HF-mediated Si–N bond cleavage in the Si(NH2)2(OH)-NHSiH3 cluster model of SiN_x in water, no further explicit waters, etchant at 1 mol/L, associative path by PBE0-D3(BJ)/SMD//B3LYP-D4 (remark: this method missed its lab check; probably overstates the barrier, as another protonated group would leave first; ωB97M-V's Si-N barriers are far below those from measured etch rates) => ΔG‡(25 °C, largest rise from reactants or any earlier minimum) 106.3 kJ/mol, log₁₀(k_TST/s⁻¹) per bond (25 °C, [etchant] = 1 M) -5.8
β-Si3N4 (space group P63/m), H on N's site, 2c (on the threefold axis) N site, charge -2, H relaxed off the site, like an interstitial beside a vacancy by DFT (PBEsol) (remark: rough, as an atom is too loosely held to be harmonic) => on-site IFC of H (softest axis) 2.6 eV/Å², on-site force constant of H along the intermediate principal axis 5.3 eV/Å², maximum principal value of the onsite force-constant tensor Φii of the hydrogen atom 11.5 eV/Å²
fluorinated (001) surface of monoclinic HfO2 with a bridging F coverage of 7.6 nm⁻², C atom (bonded to 2 O) of intact adsorbed CO2, adsorbate coverage of 0.95 per nm² by HSE06 ΔSCF on r2SCAN+rVV10 geometries (remark: its lab check passed, but had no case like this; one of several forms of this termination; the surface is metastable, as it has a lower form; less sure, as electrons probably drifted into a level that the hole pulls down) => C 1s BE (vs. E_vac of the adsorbate-free surface, one-point calibration to experiment) 297.62 eV
hydroxylated (101) face of α-cristobalite SiO2 with 4.9 OH nm⁻² present as single silanols, band of the umbrella of CH3 bonded to Si (3 modes per cell) at the reacting site before the step O-SiMe3* + AlCl3 → O-AlCl2* + SiMe3Cl (earlier: SiMe3(NMe2) binds at O-H and loses NMe2 as HNMe2), 1.6 nm² surface cell by DFT (PBEsol) (remark: not checked against measurements; rough, from few k-points) => in-plane IR intensity per cell (x + y) 100 km/mol
adsorbate-free Au(111), etch step Cl2(g) → Cl (on 2 Au) + Cl (on 3 Au) (Cl2 breaking its Cl-Cl bond), 1.16 nm² supercell by rev-vdW-DF2//r2SCAN+rVV10 (remark: not checked against measurements; a structure isn't fully relaxed) => activation barrier relative to the initial state 0.03 eV, ETS − E_separated reactants -0.46 eV, energy barrier for the back reaction 1.67 eV, overall barrier height, max(Ej − Ei) for state j after state i 0.03 eV
a-InGaZnO4 (low density, 4.75 g/cc), O atom (neighbours Zn at 1.90 Å (which has 4 O), Zn at 1.95 Å (4 O), In at 2.08 Å (5 O), Zn at 2.15 Å (3 O); 3.63 Å from the defect) at an O vacancy with one H 4.3 Å away (charge +1; as H on metal; the missing O was bonded to 2 In and 1 Ga; the metals nearest to the vacant site are Ga at 1.9 Å, In at 2.4 Å, In at 2.9 Å, Zn at 3.3 Å and Zn at 4.0 Å) by HSE06 on r2SCAN geometries (remark: such values missed their lab check; a learned potential made the glass; the sign means little, as η is near 1) => ¹⁷O QCC (C_Q) -2.52 MHz, asymmetry parameter η of the electric field gradient tensor 0.93
amorphous In-Ga oxide (In:Ga = 1:2), Ga atom (with a share of the trapped electrons; neighbours O at 1.87, 1.99 and 2.07 Å; nearest metal In at 2.62 Å; 1.78 Å from the defect) at an O vacancy holding one H (charge -1; as H on metal; the missing O was bonded to 2 In and 1 Ga; nearest metals In at 1.6 Å, Ga at 1.8 Å, In at 2.5 Å, Ga at 3.1 Å and Ga at 3.3 Å) by LAK ΔSCF on r2SCAN geometries (remark: not checked against measurements; a learned potential made the glass; metals trap two of the electrons, and in HSE06 such forms are almost never as stable as charge +1; without the cell's charged background, about 0.2 eV higher per unit of positive charge) => ΔBE(Ga 2p) relative to the Ga mean in the defect-free film -0.29 eV
cubic diamond (carbon), substitutional Mg impurity, neutral defect with 2 unpaired electrons, concentration 1 × 10²⁰ cm⁻³, T = 300 K, RTA by PBEsol (partly with r2SCAN force constants) + T-matrix and Boltzmann transport (remark: the same calculation in r2SCAN missed its lab check; leaves out scattering by the defect's spin or reorientation; rough, as its spin state depends on the k-points; sensitive to a small gap between the defect's levels) => phonon frequency at 50% cumulative lattice thermal conductivity 14 THz, MFP below which phonons contribute 50% of the lattice thermal conductivity 63 nm